First-principles data

At the HSE12s level, the (100) tetragonal FeRhNi2 surface in I4/mmm, No. 139 (7.1 Å thick film) (remark: doubtful) shows a work function of 4.02 eV.

At the optB88-vdW level, a (11-20) slab of CaNbB4 (thickness ~8 Å, Mg replacing the outermost Ca atoms) shows a work function of 4.58 eV.

At the PBEsol level, rhombohedral Sc2NO in R-3m, No. 166 shows a density of states within about 0.4 eV of the Fermi level of 0.251 states/eV per atom.

According to r2SCANh, B substituting for Ga (site 1 of 3) in In3Ga3PSb5 in Cm (16.7% B) (remark: doubtful: differences from other cells or methods may come from unequal k-meshes, smearings or other settings) has a calculated widest gap near the Fermi level of 0.744 eV and a calculated gap between filled and empty levels of 0.744 eV.

At the r²SCAN level, the (11-20) hexagonal NbMoN2 surface in P63/mmc, No. 194 (5.8 Å thick film) shows a density of states within about 0.2 eV of the Fermi level of 0.424 states/eV per atom.

At the r²SCAN level, a Ga-on-Al substitution in Cu2Sb-type MnAlGe in P4/nmm, No. 129 (1/8 substitution) shows a density of states within about 0.4 eV of the Fermi level of 0.361 states/eV per atom, a spin polarisation near the Fermi level of 29.48 %, a net spin moment of the cell of 19.09 μB and a largest spin moment on one atom of 2.640 μB.

At the HSE06 level, the (10-10) rhombohedral LiTl2TiCl6 surface in R-3, No. 148 (8.0 Å thick film) shows a largest spin moment on one atom of 0.872 μB.

According to r²SCAN, a Pd-on-Zr substitution in tetragonal ZrNi2Si2 in I4/mmm, No. 139 (1/5 substitution) has a substitution energy of 3.15 eV.

According to r²SCAN, the (100) tetragonal MgSc2Au2 surface in P4/mbm, No. 127 (15.3 Å thick film) (remark: doubtful: the cells may differ in a second way, such as a distortion that only some of them made, so their differences needn't come from the stated change) has a density of states within about 0.2 eV of the Fermi level of 0.704 states/eV per atom.

According to PET-OMat-S+D3(BJ) (machine-learned potential), a Si-on-Sn substitution in chalcopyrite ZnSnP2 (1/8 substitution) has a substitution energy of -0.31 eV.

According to PBEsol, a neutral Si vacancy in Co5Si3 in P63/mcm (32-atom cell, Co-rich) has a formation energy of 1.61 eV.

According to r²SCAN, IrPdCoNiSi2 in Pmm2 has a density of 10.62 g/cm³, a mean distance to the nearest neighbour of 2.310 Å, a mean distance from Ni to its 8 nearest neighbours of 2.384 Å and a mean distance from Co to its 8 nearest neighbours of 2.384 Å.